DFT results

formula & space group & case & theory & remark & result \\
\hline
Zn$_2$SiO$_4$-IV & - & point defect Al$_{i}$ & r2SCAN & with one Zn atom pushed out of its site, may include the filling of a band & insertion voltage for a single Al atom -0.41 V \\
hexagonal Ni$_7$B$_3$ & P6$_3$mc & point defect Al$_{i}$ & r2SCAN & with one B atom pushed out of its site & insertion voltage for a single Al atom -0.46 V; effective volume of one added aluminum atom 16.4 Å^3 \\
GaTi8N4 & I4/m & interstitial Al & r2SCAN & - & insertion voltage for a single Al atom -0.64 V; effective volume of one added aluminum atom 16.1 Å^3; total magnetic moment of the cell with one extra Al atom relative to the pristine cell 0.00 μB \\
weberite-type TaLa$_3$O$_7$ & Cmcm & point defect Al$_{i}$ & r2SCAN & - & insertion voltage for a single Al atom -0.81 V; effective volume of one added aluminum atom 22.3 Å^3; total magnetic moment of the cell with one extra Al atom relative to the pristine cell 1 μB \\
cubic YGe$_{64}$ & P$\bar{4}$3m & point defect Al$_{i}$ & r2SCAN & with one Ge atom pushed out of its site & insertion voltage for a single Al atom -0.51 V; effective volume of one added aluminum atom 18.6 Å^3 \\
tetragonal V$_5$SiC$_2$ & I4/mcm & point defect Al$_{i}$ & r2SCAN & with one C atom pushed out of its site & insertion voltage for a single Al atom -1.49 V; effective volume of one added aluminum atom 16.9 Å^3 \\
monoclinic Ir$_2$La$_2$Si & C2/c & point defect Al$_{i}$ & r2SCAN & with one Ir atom pushed out of its site & insertion voltage for a single Al atom -0.30 V; effective volume of one added aluminum atom 21.0 Å^3 \\